Ru in P63/mmc, No. 194, Ag replacing Ru at the 1/3⟨11-20⟩(0001) edge dislocation, Burgers vector 1/3⟨11-20⟩, line along ⟨1-100⟩, glide plane (0001), one defect per 9.3 Å of line
functional: GGA-PBEsol
Ag nearest-neighbour distance in bulk: 2.68 angstrom
Löwdin charge of Ag in the bulk: 0.56 e

Mo in Im-3m, No. 229, Ag solute substituting for Mo at the screw dislocation with Burgers vector 1/2⟨111⟩, Burgers vector 1/2⟨111⟩, line along ⟨111⟩, one defect per 8.1 Å of line
functional: GGA-PBEsol
Ag nearest-neighbour distance at the dislocation core: 2.69 angstrom
Löwdin charge on Ag at the dislocation core: 0.55 e
distance from the dislocation core center to the most stable site: 1.6 angstrom
excess Voronoi volume of its most stable site in the clean dislocation core: 3.3 %